First-principles data

Compound; Space group; Method; Result
Ge3C; Imm2; DFT (r2SCAN); "near-Fermi-level density of states (DOS, window half-width ≈ 0.4 eV) 0.086 states/eV per atom; G_Hill 78.01 GPa; polycrystalline Young's modulus (Hill) 187.6 GPa; frequency of the highest optical mode at Γ in the computed cell 654.6 cm⁻¹; mixing energy relative to Ge and C in the P63/mmc structure 398.0 meV/atom; Hill-averaged Poisson ratio 0.202"
La3Y2LuSe3S3; Cm; HSE12s; "near-Fermi-level density of states (DOS, window half-width ≈ 0.4 eV) 0.357 states/eV per atom; mixing enthalpy with respect to R3m LaYSeS and R3m LaLuSeS 0.753 meV/atom"